Simulation summary

When SrNiYTaO6 [No. 216] is calculated with B3LYP, the largest atomic spin magnetic moment is 1.639 Bohr magnetons.

We ran HSE06 on WV3S2Se6 [P3m1] (on the lattice of WMo3S2Se6) and found that its largest atomic spin magnetic moment is 1.259 Bohr magnetons.

We ran HSE06 on PbFe2Cl6 [P-31m] (on the lattice of PbMn2Cl6) and found that its largest atomic spin magnetic moment is 3.672 Bohr magnetons.

We ran PBEsol on Ti4IrCo [No. 123] (shear strain of +2.4% between the [100] and [001] directions) (remark: doubtful) and found that its largest atomic spin magnetic moment is 0.296 Bohr magnetons.